Simulation summary

1. zirconium sulfide ZrS2 (P42/nmc, no. 137): DFT (r2SCAN) calculated direct gap Eg,dir 1.230 eV
2. gallium antimonide GaSb: DFT (PBE) bulk modulus B 45 GPa [lab value: bulk modulus = 57 GPa (zincblende)]